Computed values

HSE06+D3(BJ) predicts that ScBiSeTe2 (R-3m) has a theoretical E_g of 0.52 eV.